pristine TiN (100) facet, Ti atom (in Cl2Ti; bonded to 2 Cl, and to N of the surface) of the adsorbed product of the step TiCl3* → TiCl2* + Cl* (earlier: TiCl4 dissociates at its bond to Cl), coverage 0.86 per nm² by RPBE ΔSCF on r2SCAN+rVV10 geometries (remark: its lab check passed, but had no case like this; the product may have lower forms; less sure for a transition metal in a compound) => XPS chemical shift of Ti 2p3/2 from the substrate component -0.53 eV